Calculated properties

Task: estimate the r2SCAN, against HSE06's band edges result for a native hydrogen interstitial in Li$_2$PdH$_6$ in Fm$\bar{3}$m.
Answer: interstitial hydrogen's donor level below the conduction-band bottom 0.41 eV, defect's acceptor level, above the valence-band top 2.63 eV and defect's deepest level, from the nearer band edge 0.41 eV

Task: estimate the r2SCAN+rVV10, against HSE06's band edges result for the hydrogen interstitial in hexagonal lithium iodate.
Answer: interstitial hydrogen's donor level below the conduction-band bottom 1.62 eV, defect's acceptor level, above the valence-band top 4.20 eV and defect's deepest level, from the nearer band edge 1.62 eV